Crystal; Space group; Theory; Resistivity at 300 K [μΩ cm]
Sc2ZrTe4; C2/m; PBEsol; 60.5